We ran HISS on O on P's site in zinc-blende GaP (F-43m) (net spin 1 μB at charge 0 and 0 μB at charge -1) and found that its mass-weighted displacement ΔQ between the charge states (0/-1) is 9.04 amu^½ Å and its largest displacement of an atom between the charge states (0/-1) is 0.87 Å.
We ran HISS on an interstitial zinc atom in zinc-blende SiGe (F4̄3m, no. 216) (alloy with ordered site occupancy, spin-only moment 1 μ_B at charge state +1, 0 μ_B at charge state 0) and found that its mass-weighted displacement ΔQ between the charge states (+1/0) is 0.42 amu^½ Å and its largest displacement of an atom between the charge states (+1/0) is 0.02 Å.
We ran DD-r²SCAN on an yttrium substitutional in silicon (total spin moment of 0 μB in the +1 charge state and 1 μB in the 0 charge state) and found that its mass-weighted displacement ΔQ between the charge states (+1/0) is 5.24 amu^½ Å and its largest displacement of an atom between the charge states (+1/0) is 0.42 Å.
We ran DD-r²SCAN on Si on P's site in zinc-blende InP (F-43m) (net spin 1 μB at charge 0 and 0 μB at charge -1) and found that its mass-weighted displacement ΔQ between the charge states (0/-1) is 1.75 amu^½ Å and its largest displacement of an atom between the charge states (0/-1) is 0.07 Å.
When an iron-for-aluminum substitution in sapphire (alumina) (total spin moment of 3 μB in the +2 charge state and 2 μB in the +1 charge state) is calculated with HSE06, the mass-weighted displacement ΔQ between the charge states (+2/+1) is 0.89 amu^½ Å and the largest displacement of an atom between the charge states (+2/+1) is 0.08 Å.
We ran HSE06 on hydrogen interstitial near the heterointerface of an amorphous Al₂O₃ film on amorphous In₃GaZn₂O₈ (d = 5.8 Å from interface 1 into a-Al₂O₃, bonding: 1 O (q = +1), 2 Al (q = -1)) (remark: one site in one model; one charge is only metastable; its depth differs with its charge; this method missed its lab check; includes rebonding) and found that its mass-weighted displacement ΔQ between the charge states (+1/-1) is 9.8 amu^½ Å.
We ran HSE06 on a mercury-for-silicon substitution in alpha-quartz silica (P3₂21, no. 154) (total spin moment of 0 μB in the 0 charge state and 1 μB in the -1 charge state, with a metastable structure in the 0 charge state) and found that its mass-weighted displacement ΔQ between the charge states (0/-1) is 10.45 amu^½ Å and its largest displacement of an atom between the charge states (0/-1) is 0.59 Å.
We ran HISS on Te on O's site in monoclinic ZrO2 (P21/c) (on the O site with 3 Zr neighbours at a mean 2.09 Å, net spin 1 μB at charge +3 and 0 μB at charge +2, in a metastable form at charge +3) (remark: it has rearranged away from the named sites; one charge is never the lowest (negative U)) and found that its mass-weighted displacement ΔQ between the charge states (+3/+2) is 2.35 amu^½ Å and its largest displacement of an atom between the charge states (+3/+2) is 0.24 Å.
We ran r2SCAN on an iron-for-silicon substitution in beta-silicon nitride (total spin moment of 5 μB in the -1 charge state and 4 μB in the -2 charge state) and found that its mass-weighted displacement ΔQ between the charge states (-1/-2) is 0.75 amu^½ Å and its largest displacement of an atom between the charge states (-1/-2) is 0.07 Å.
We ran r2SCAN on a defect pair of a titanium-for-silicon substitution and a carbon vacancy in 4H-silicon carbide (hk pair with h on the C sublattice and k on the Si sublattice, net magnetic moment 0 μB when the charge is +2 and 1 μB when it is +1) and found that its mass-weighted displacement ΔQ between the charge states (+2/+1) is 1.32 amu^½ Å and its largest displacement of an atom between the charge states (+2/+1) is 0.13 Å.
We ran DD-r²SCAN on a lithium-for-gallium substitution in gallium nitride (total spin moment of 1 μB in the -1 charge state and 0 μB in the -2 charge state) and found that its mass-weighted displacement ΔQ between the charge states (-1/-2) is 1.84 amu^½ Å and its largest displacement of an atom between the charge states (-1/-2) is 0.25 Å.
We ran HSE06 on an interstitial molybdenum atom in monoclinic hafnium oxide (total spin moment of 1 μB in the +3 charge state and 2 μB in the +2 charge state, with a metastable structure in the +2 charge state) and found that its mass-weighted displacement ΔQ between the charge states (+3/+2) is 4.98 amu^½ Å and its largest displacement of an atom between the charge states (+3/+2) is 0.34 Å.
We ran DD-r²SCAN on a tungsten-for-indium substitution in monoclinic IGZO (P2/m, no. 10) (ordered cation arrangement, at the In site with 6 O nearest neighbours, mean distance 2.19 Å, net magnetization 1 μB in charge state +2 and 2 μB in charge state +1) and found that its mass-weighted displacement ΔQ between the charge states (+2/+1) is 1.87 amu^½ Å and its largest displacement of an atom between the charge states (+2/+1) is 0.13 Å.
We ran HSE06 on interstitial H near the interface of SiO2 on Si0.75Ge0.25(001) strained to Si (3.9 Å into the Si0.75Ge0.25 from interface 2, bonded to 2 Si at charge +1, bonded to 1 Si at charge -1) (remark: one site in one model; this method missed its lab check; includes rebonding) and found that its mass-weighted displacement ΔQ between the charge states (+1/-1) is 5.7 amu^½ Å.
We ran HSE06 on an O vacancy near the interface of amorphous HfO2 on amorphous In3GaZn2O8 (0.4 Å into the amorphous HfO2 from interface 1, at a site bonded to 2 Hf + 1 In + 1 Zn) (remark: one site in one model; includes a wider rearrangement of the stack; not converged with the cell's size; a lower structure may be missing; this method missed its lab check; includes rebonding) and found that its mass-weighted displacement ΔQ between the charge states (+2/0) is 28.7 amu^½ Å.
We ran HSE06 on interstitial H near a-SiO₂ on a-InGaZnO₄, model 2 (d = 0.4 Å from interface 2 into a-SiO₂, bonding: 1 O (q = +1), 1 Zn (q = -1)) (remark: one site in one model; one charge is only metastable; its depth differs with its charge; this method missed its lab check; includes rebonding) and found that its mass-weighted displacement ΔQ between the charge states (+1/-1) is 15.0 amu^½ Å.
We ran HISS on Y on Al's site next to a vacancy of Al in wurtzite AlN (P63mc) (net spin 1 μB at charge -2 and 0 μB at charge -3, in a metastable form at charge -2) and found that its mass-weighted displacement ΔQ between the charge states (-2/-3) is 2.00 amu^½ Å and its largest displacement of an atom between the charge states (-2/-3) is 0.25 Å.
When an H interstitial defect near the Al₂O₃–GaN(0001) interface (N-face (0001̄) GaN/amorphous Al₂O₃ interface 2, 2.0 Å on the a-Al₂O₃ side, bonded to 1 O in charge state +1, to 2 Al in charge state -1) is calculated with HSE06 (remark: one site in one model; one charge is only metastable; this method missed its lab check; includes rebonding), the mass-weighted displacement ΔQ between the charge states (+1/0) is 7.3 amu^½ Å.
We ran HSE06 on an O vacancy near the interface of amorphous HfO2 on amorphous In2O3 (1.6 Å into the amorphous In2O3 from interface 2, at a site bonded to 4 In) (remark: one site in one model; one charge is only metastable; a nearby site is lower; a lower state of another sort isn't counted; not converged with the cell's size; a lower structure may be missing; this method missed its lab check; includes rebonding) and found that its mass-weighted displacement ΔQ between the charge states (+2/0) is 19.3 amu^½ Å.
We ran r2SCAN on a beryllium substitutional in diamond (carbon) (total spin moment of 1 μB in the -1 charge state and 0 μB in the -2 charge state) and found that its mass-weighted displacement ΔQ between the charge states (-1/-2) is 0.43 amu^½ Å and its largest displacement of an atom between the charge states (-1/-2) is 0.10 Å.
When an interstitial carbon atom in monoclinic gallium oxide (total spin moment of 0 μB in the 0 charge state and 1 μB in the -1 charge state, with a metastable structure in the 0 charge state) is calculated with DD-r²SCAN, the mass-weighted displacement ΔQ between the charge states (0/-1) is 7.71 amu^½ Å and the largest displacement of an atom between the charge states (0/-1) is 1.34 Å.
When V_O defect in the interface region of Si₄O₅N₂ on Si(001) (1.3 Å from interface 2 in a-Si₄O₅N₂, coordinated by 2 Si) is calculated with HSE06 (remark: one site in one model; one charge is only metastable; this method missed its lab check; includes rebonding), the mass-weighted displacement ΔQ between the charge states (+1/0) is 8.2 amu^½ Å.
We ran HSE06 on an oxygen vacancy close to the Si(001)–SiO₂ interface in structural model 3 (5.6 Å from interface 1 in a-SiO₂, coordinated by 2 Si) (remark: one site in one model; one charge is only metastable; this method missed its lab check; includes rebonding) and found that its mass-weighted displacement ΔQ between the charge states (+2/0) is 22.0 amu^½ Å.
When an indium vacancy in bixbyite indium oxide (6-fold O-coordinated In site, mean distance 2.18 Å, total magnetic moment 1 μB for q = -2 and 0 μB for q = -3, metastable configuration for q = -2) is calculated with HISS (remark: one charge is never the lowest (negative U)), the mass-weighted displacement ΔQ between the charge states (-2/-3) is 3.10 amu^½ Å and the largest displacement of an atom between the charge states (-2/-3) is 0.18 Å.
When P on Si's site in HfSiO4 (I41/amd) (net spin 1 μB at charge -4 and 0 μB at charge -5) is calculated with DD-r²SCAN (remark: it has rearranged away from the named sites; one charge is never the lowest (negative U); an unsure charge correction), the mass-weighted displacement ΔQ between the charge states (-4/-5) is 6.19 amu^½ Å and the largest displacement of an atom between the charge states (-4/-5) is 0.71 Å.
When V_N defect in the interface region of Si₃N₄ on Si(001) (3.3 Å from interface 2 in a-Si₃N₄, coordinated by 3 Si) is calculated with HSE06 (remark: one site in one model; this method missed its lab check; includes rebonding), the mass-weighted displacement ΔQ between the charge states (0/-1) is 7.1 amu^½ Å.
We ran HSE06 on Pt on Ga's site in zinc-blende GaAs (F-43m) (net spin 1 μB at charge 0 and 0 μB at charge -1) (remark: the spin is unsure) and found that its mass-weighted displacement ΔQ between the charge states (0/-1) is 3.99 amu^½ Å and its largest displacement of an atom between the charge states (0/-1) is 0.18 Å.
We ran HSE06 on an O vacancy near the interface of amorphous HfO2 on amorphous InGa3Zn2O8 (1.4 Å into the amorphous InGa3Zn2O8 from interface 1, at a site bonded to 2 Ga + 1 Hf) (remark: one site in one model; one charge is only metastable; the glass itself may hold the carrier; includes a wider rearrangement of the stack; not converged with the cell's size; a lower structure may be missing; this method missed its lab check; includes rebonding) and found that its mass-weighted displacement ΔQ between the charge states (+2/0) is 31.1 amu^½ Å.
When an yttrium-for-lanthanum substitution in hexagonal lanthanum oxide (P3̄m1, no. 164) (total spin moment of 1 μB in the +1 charge state and 0 μB in the 0 charge state) is calculated with HISS, the mass-weighted displacement ΔQ between the charge states (+1/0) is 3.88 amu^½ Å and the largest displacement of an atom between the charge states (+1/0) is 0.15 Å.